First-principles data

PBE run on wurtzite ZnO, under biaxial strain of +1.5% in the (11-20) plane finished: cell parameter a = 3.312 angstrom, unit-cell parameter c = 5.386 angstrom, volumetric mass density = 5.367 g/cc, average nearest-neighbour interatomic distance = 2.012 angstrom, d_min(Zn–first shell) = 2.012 angstrom, largest Zn–ligand distance in the first coordination shell = 2.023 angstrom; vs measured: unstrained ZnO (P63mc): a = 3.25, c = 5.21 Å; unstrained ZnO (zincite, P63mc): density = 5.606 g/cm³